Simulation summary

compound	space group	case	functional	remark	result
monoclinic HfMoSn₂S₈	C2/m	-0.8% equibiaxial strain in (001)	r2SCAN meta-GGA	-	D(E) averaged from about 0.4 eV below to about 0.4 eV above EF 0.431 states/eV per atom; strain energy Es 1.032 meV per atom; mean in-plane stress (negative in compression) -0.821 GPa
HfVSn2S8	P3m1	spins ferromagnetic	r²SCAN+D3(BJ)	doubtful: it includes the strain energy of another functional's geometry	formation energy from the elements -0.97 eV per atom
tetragonal gadolinium cuprate	I4/mmm	-	DFT (PBEsol)	-	D(E) averaged from about 0.2 eV below to about 0.2 eV above EF 0.111 states/eV per atom; spin polarisation in the vicinity of the Fermi level 11.40 %; largest on-site spin moment 6.772 Bohr magnetons
monoclinic PbPtO₄	P2/m	constrained to the SnPtO₄ lattice	GW (G0W0@r²SCAN)	-	calculated Eg 0.88 eV